amorphous SiO2 of ordinary density, built by bond switching, one Xe atom, at one cell's bottleneck, in a ring of 10 Si and 10 O atoms, centred 2.56 Å from the nearest atom of the undisturbed glass, closest contact Xe to O 2.92 Å, at the transition state; r2SCAN+rVV10 (remark: the glass is a bond-switching model); Bader charge of Xe: 0.06 e; largest displacement of an atom of the glass: 0.37 Å; strain energy of the glass: 0.55 eV